With r2SCANh, we obtain for hexagonal barium mercury oxide BaHgO2 (P6_322) a magnetic moment per atom of 0.0 μ_B/atom.